At the r²SCAN+U+rVV10 level, triclinic Br14Co3Cs6 (P1) shows a shortest Co–Br distance of 2.38 Å and a shortest Cs–Br distance of 3.51 Å.